DFT results

WMoC₂ in Imm2 by r²SCAN → density of states N(E) averaged over approximately EF ± 0.2 eV 0.168 states/eV per atom, ⟨vF⟩ 5.543 10⁵ m/s, ħω_p (directional average) 3.654 eV, ρ × λ (directional average) 21.19 10⁻¹⁶ Ω m²
MgZnF₄ in I4₁md by PBE+D3(BJ) (remark: doubtful: it includes the strain energy of another functional's geometry) → excess enthalpy over a mechanical mixture of P42/mnm MgF₂ and P42/mnm ZnF₂ 5.822 meV/atom
TiSiRu₂ in P4/mmm by PET-OMAD-S (machine-learned potential) → bulk modulus B 243 GPa
4H-zinc monosulfide by PET-OMat-S+D3(BJ) (machine-learned potential) → average lattice thermal conductivity at 300 K 33.49 W/mK, κL perpendicular to c at 300 K 34.23 W/mK, c-axis lattice thermal conductivity at 300 K 32.01 W/mK, mean κ_lat of the monoisotopic crystal at T = 300 K 37.70 W/mK [experiment: ZnS (cubic, F-43m): thermal conductivity 0.27 W/(cm K), or 27 W/(m K) (300 K); ZnS (sphalerite, F-43m): thermal conductivity 26.6 W/(m K) (single crystal, 273 K); ZnS (wurtzite, P63mc): thermal conductivity 27 W/(m K) (in the basal plane)]
quartz (silicon(IV) oxide) in P3₁21 by PET-OMAD-S (machine-learned potential) → bulk modulus B 33 GPa [experiment: bulk modulus 38 GPa (quartz, 300 K)]
AgZnN in F-43m by r2SCAN+rVV10 → density of states N(E) averaged over approximately EF ± 0.2 eV 0.163 states/eV per atom, ⟨vF⟩ 2.614 10⁵ m/s
IrCuAl₂ in P4/mmm, same cell size and shape as NiCuAl₂ by LDA → lowest optical phonon frequency at Γ (imaginary shown as negative) 145.4 cm^-1
ZrWN in P4/nmm by PBEsol → ρ × λ parallel to the c axis 14.51 10⁻¹⁶ Ω m²
Sc₃AlN₄ in I4/mmm, -0.5% (001) biaxial strain by PBEsol → strain component in the direction normal to (001) 0.298 %
Zn₂SSe in P4̄m2 by PBEsol on HSE06 bands + SOC → basal-plane hole mobility at 300 K 78.55 cm²/(V s), μh,c (300 K) 56.09 cm²/(V s), average hole drift mobility in the plane of strain at 300 K 78.55 cm²/(V s), hole drift mobility perpendicular to the plane of strain (T = 300 K) 56.09 cm²/(V s)
MgO in Fm-3m, +1% biaxial strain in the (110) plane by GW (G0W0@PBEsol) → calculated minimum vertical band gap 6.989 eV [experiment: unstrained MgO (NaCl type, Fm-3m): band gap 8.0 eV]
wurtzite cadmium(II) telluride in P6₃mc by LDA → Hill shear modulus 14.69 GPa, Young's modulus E in the Hill approximation 39.86 GPa, elastic modulus C11 67.01 GPa, elastic modulus C12 38.73 GPa, elastic modulus C13 31.96 GPa [experiment: CdTe (F-43m): shear modulus 14.2 GPa, Young's modulus 36.5 GPa]
Ta2AsP in Pc by PBEsol → transverse elastic wave velocity in the polycrystal 3.127 km s⁻¹, Debye temperature from elastic constants 408.5 K
HfSiC₂ in R3m, +1% [0001] uniaxial strain by optB88-vdW → atomic volume 13 Å³ per atom
alpha-germanium(II) telluride in R3m, +2% (0001) biaxial strain, out-of-plane dimension fixed by r²SCAN → electron band mass 0.24 m₀
WSiAs in P4/nmm, on the lattice of NbSiAs by r²SCAN → density of states N(E) averaged over approximately EF ± 0.2 eV 0.491 states/eV per atom, ħω_p (directional average) 4.150 eV, Drude plasma frequency for light polarized in the basal plane 4.391 eV, bare c-axis plasma frequency ωp,c 3.622 eV, ρ × λ (directional average) 13.40 10⁻¹⁶ Ω m², basal-plane resistivity scaling figure of merit (ρ0λ) 12.14 10⁻¹⁶ Ω m²